First-principles data

hydroxylated monoclinic HfO2(-111) surface (2.3 terminal OH/nm², 2.3 bridging OH/nm²), O atom (in C5CrO5; bonded to C, and to Hf of the surface; one of 2 alike) of the adsorbed product of the step Cr(CO)6 → Cr(CO)5* + CO, coverage 0.76 per nm² by r2SCAN ΔSCF on r2SCAN+rVV10 geometries (remark: its lab check passed, but had no case like this; the product may have lower forms; less sure, as electrons probably drifted into a level that the hole pulls down) → O 1s binding energy (referenced to the vacuum level of the adsorbate-free surface, calibrated to one measured line) 538.55 eV, O 1s relative binding energy (substrate line set to zero) 3.34 eV, O 1s final-state shift vs. the substrate line 0.60 eV
hydroxylated anatase TiO2(001), with 4.7 terminal OH per nm², O atom (bonded to P, and to Ti of the surface) of intact adsorbed BuPO3H2, coverage 0.78 per nm² by r2SCAN ΔSCF on r2SCAN+rVV10 geometries (remark: its lab check passed, but had no case like this; the real surface's full reconstruction is left out) → O 1s binding energy (referenced to the vacuum level of the adsorbate-free surface, calibrated to one measured line) 537.02 eV, O 1s relative binding energy (substrate line set to zero) 1.36 eV, O 1s BE shift from the substrate line (initial-state part only) 0.01 eV, O 1s final-state shift vs. the substrate line 1.35 eV
hydroxylated bixbyite In2O3(111), with 3.4 bridging OH per nm², surface O atom (bonded to 3 In, and to Ga of the adsorbate; 0.4 Å below the adsorbate-free surface's top heavy atom) beside the adsorbed product of the step O-GaMe2* + H2O → O-GaMe(OH)* + CH4 (earlier: GaMe3 binds at O-H and loses Me as CH4), coverage 0.56 per nm² by PBEsol ΔSCF on r2SCAN+rVV10 geometries (remark: its lab check passed, but had no case like this; the product may have lower forms) → O 1s binding energy (referenced to the vacuum level of the adsorbate-free surface, calibrated to one measured line) 534.55 eV, O 1s relative binding energy (substrate line set to zero) 0.50 eV
silanol-terminated SiO2 (α-cristobalite, (101) face) with 4.9 single ≡Si–OH sites per nm², surface O atom (bonded to Si, and to W of the adsorbate; 0.3 Å below the adsorbate-free surface's top heavy atom) beside the adsorbed product of the step O-WCl4* + BEt3 → O-WEtCl3* + BEt2Cl (earlier: WCl5 binds at O-H and loses Cl as HCl), coverage 0.61 per nm² by PBEsol ΔSCF on r2SCAN+rVV10 geometries (remark: its lab check passed, but had no case like this; the product may have lower forms) → O 1s binding energy (referenced to the vacuum level of the adsorbate-free surface, calibrated to one measured line) 538.05 eV, O 1s relative binding energy (substrate line set to zero) 0.11 eV
hydroxylated (-111) face of monoclinic-phase ZrO2 bearing 4.5 bridging OH groups per square nanometer, surface O atom (bonded to H and Zr; accepting an H bond from O; 0.3 Å above the adsorbate-free surface's top heavy atom) beside intact adsorbed H2O, coverage 0.75 per nm² by r2SCAN ΔSCF on r2SCAN+rVV10 geometries (remark: its lab check passed, but had no case like this; a bond of the surface opens) → O 1s binding energy (referenced to the vacuum level of the adsorbate-free surface, calibrated to one measured line) 535.93 eV, O 1s relative binding energy (substrate line set to zero) 1.27 eV, O 1s BE shift from the substrate line (initial-state part only) 0.08 eV, O 1s final-state shift vs. the substrate line 1.19 eV
pristine surface of amorphous Al2O3, surface O atom (bonded to 3 Al; 1.3 Å below the adsorbate-free surface's top heavy atom) beside intact adsorbed RuCp2, coverage 0.90 per nm² by r2SCAN ΔSCF on r2SCAN+rVV10 geometries (remark: its lab check passed, but had no case like this; one small patch, and a learned potential made the glass; a bond of the surface opens) → O 1s binding energy (referenced to the vacuum level of the adsorbate-free surface, calibrated to one measured line) 537.15 eV, O 1s relative binding energy (substrate line set to zero) 0.27 eV, O 1s BE shift from the substrate line (initial-state part only) 0.52 eV, O 1s final-state shift vs. the substrate line -0.25 eV
La2O3(0001) (hexagonal, hydroxylated, 10.0 OH/nm²), surface O atom (bonded to H and 2 La; 0.2 Å above the adsorbate-free surface's top heavy atom) beside reacted XeF2 (split into Xe (with no bond to the surface) and 2 × F (on La)), coverage 0.83 per nm² by r2SCAN ΔSCF on r2SCAN+rVV10 geometries (remark: its lab check passed, but had no case like this; one of several forms of this termination; the surface is metastable, as it has a lower form; other products may be lower; a little less sure, as it converged slowly) → O 1s binding energy (referenced to the vacuum level of the adsorbate-free surface, calibrated to one measured line) 534.10 eV
amorphous Ta2O5 with 4.7 OH per nm², surface O atom (bonded to 2 Ta, and to Zr of the adsorbate; 2.6 Å below the adsorbate-free surface's top heavy atom) beside the adsorbed product of the step O-Zr(NMe2)3* + H2O → O-Zr(NMe2)2(OH)* + HNMe2 (earlier: Zr(NMe2)4 binds at O-H and loses NMe2 as HNMe2), coverage 0.79 per nm² by PBEsol ΔSCF on r2SCAN+rVV10 geometries (remark: its lab check passed, but had no case like this; one small patch, and a learned potential made the glass; the surface is metastable, as it has a lower form; one NMe2 had taken a further hydrogen beforehand, which the equation doesn't show; the product may have lower forms) → O 1s binding energy (referenced to the vacuum level of the adsorbate-free surface, calibrated to one measured line) 535.64 eV, O 1s relative binding energy (substrate line set to zero) 0.30 eV